{"compound": "Pb2BaF6", "space_group": "Immm, orthorhombic", "system": "external pressure of 7.5 GPa", "method": "PBEsol", "theoretical smallest direct gap [eV]": 4.793}
{"compound": "AlLaSeS", "space_group": "Pm, monoclinic", "method": "HSE06", "theoretical smallest direct gap [eV]": 1.373}
{"compound": "cubic perovskite SrSiO3", "system": "uniaxial strain ∥ [110]: -1.5%", "method": "r2SCAN", "theoretical smallest direct gap [eV]": 4.474}
{"compound": "AlNaAsH", "space_group": "P63mc, hexagonal", "method": "HSE06", "theoretical smallest direct gap [eV]": 3.349}
{"compound": "Tl3Ca3SeS2Cl3", "space_group": "Cm, monoclinic", "method": "r2SCAN", "theoretical smallest direct gap [eV]": 3.131}
{"compound": "SiGeN2O", "space_group": "P1, triclinic", "system": "biaxially strained by +1.5% in the (001) plane", "method": "r2SCAN", "theoretical smallest direct gap [eV]": 4.133}
{"compound": "Ba2AuAs", "space_group": "Fm-3m", "method": "PBEsol+SOC", "theoretical smallest direct gap [eV]": 0.705}
{"compound": "Zn4PbTe2Se3", "space_group": "Cm, monoclinic", "method": "evGW@r2SCAN", "theoretical smallest direct gap [eV]": 2.328}
{"compound": "SnCdSiO5", "space_group": "C2/c, monoclinic", "system": "external pressure of 16 GPa", "method": "HSE06", "theoretical smallest direct gap [eV]": 4.856}
{"compound": "NbSc2LiO6", "space_group": "R3, rhombohedral", "system": "biaxially strained by +4.5% in the (0001) plane", "method": "HSE06", "theoretical smallest direct gap [eV]": 5.245, "energy relative to the unstrained cell [meV/atom]": 45.20, "mean in-plane stress, positive in tension [GPa]": 13.18}
{"compound": "GaInS2Se", "space_group": "Cm, monoclinic", "system": "biaxially strained by +0.75% in the (001) plane", "method": "HLE17", "theoretical smallest direct gap [eV]": 1.014}
{"compound": "BaNa4P2", "space_group": "R-3m, rhombohedral", "method": "DD-RSH-CAM", "theoretical smallest direct gap [eV]": 1.524}